Calculated properties

Formula	Symmetry	System	lab value	Functional	Remark	Result
CaZnSi	Imma	on the lattice of CaAlSi	-	optB88-vdW	-	density of states within about 0.2 eV of the Fermi level 0.363 states/eV per atom
tetragonal strontium molybdate(VI)	-	+4.5% isotropic strain within the (100) plane	unstrained SrMoO4 (scheelite, I41/a): refractive index = 1.94 (single crystal)	PBEsol	-	lowest optical phonon at the zone centre (negative if imaginary) 84.66 cm⁻¹; mean electronic relative permittivity 3.616; long-wavelength refractive index (mean over directions) 1.902
Sr2AlNbO6	Fm-3m	-	-	evGW0@r²SCAN	-	median energy of the optical transitions 11.32 eV
Ni6In5Sn	R32, rhombohedral	-	-	MACE-MPA-0 (machine-learned potential)	-	bulk modulus 85 GPa
Ta2W2S7Se	P3m1, trigonal	-	-	optB86b-vdW	-	calculated band gap 0.00 eV
MoSnSSe3	P3m1, trigonal	1.5 GPa	-	rVV10	-	volume 22.6 Å³ per atom
CsRbCa2Sb2	P4mm, tetragonal	-	-	HSE06	-	formation energy -0.92 eV per atom
ordered InAs0.4Sb0.6	R-3m, rhombohedral	-	InAs0.4Sb0.6 (alloy, F-43m): optical gap = 0.1 eV (298 K, approximate composition of gap minimum; may be raised by Moss-Burstein shift, optical absorption)	HSE06	-	calculated band gap 0.00 eV
Zr3Hf2NbN6	P3m1, trigonal	-	-	LDA	-	density of states within about 0.4 eV of the Fermi level 0.341 states/eV per atom
Ca2Rh3Ni2B4	Fmmm, orthorhombic	-	-	r2SCAN	-	volume 12.8 Å³ per atom
tungsten tetrachloride oxide	I4, tetragonal	-1% isotropic strain within the (001) plane	-	r²SCAN+rVV10	-	strain normal to the (001) plane 0.230 %
Li3F2Cl	P-3m1, trigonal	-	-	WC	-	lowest optical phonon at the zone centre (negative if imaginary) 103.2 cm⁻¹
Ti6N	P-31m, trigonal	-	-	PBEsol	without LO-TO splitting	highest zone-center phonon 575 cm⁻¹
Ca2ScNbO6	Fm-3m	-	-	r2SCAN	-	formation energy -3.28 eV per atom
In3BNSb3	R3m, rhombohedral	-	-	PBEsol	-	volume 24.6 Å³ per atom
Sr2PdPtSn6	Amm2, orthorhombic	-	-	r²SCAN+SOC	-	density of states within about 0.2 eV of the Fermi level 0.339 states/eV per atom
ordered AlAs0.75Sb0.25	R3m, rhombohedral	-	-	PBEsol	-	elastic constant C13 35.16 GPa; elastic constant C33 130.5 GPa; elastic constant C44 31.51 GPa; Poisson's ratio (Hill average) 0.269; Vickers hardness (empirical estimate) 5.444 GPa; longitudinal speed of sound in a polycrystal 5.427 km/s
AgCdIrH6	F-43m, cubic	lattice parameters set to NaCdIrH6 values	-	N12	-	calculated smallest direct gap 3.128 eV
Sn4S7Te	Pm	-	-	HSE06+D3(BJ)	-	calculated smallest direct gap 0.559 eV; hole mass (harmonic mean over directions) 0.328 m_e
TaWV2S8	Pmm2, orthorhombic	+2.4% isotropic strain within the (010) plane	-	rVV10	-	magnetic moment 0.16 μB per atom
PbB2HfO6	R-3, rhombohedral	-	-	r²SCAN+rVV10	-	calculated smallest direct gap 4.793 eV
AlNiCu2	Pmm2, orthorhombic	-	-	r2SCAN	-	phonon-limited resistivity at 300 K 5.7 μΩ cm
Sn3Ge3Se2Te4	Cm, monoclinic	-	-	r²SCAN+rVV10	doubtful: the cell's symmetry or starting geometry may have kept it from a lower structure; without LO-TO splitting	highest zone-center phonon 174 cm⁻¹
AgMnInTe3	P1	+3% biaxial strain in the (100) plane, other dimensions held	-	HSE06	-	calculated band gap 1.10 eV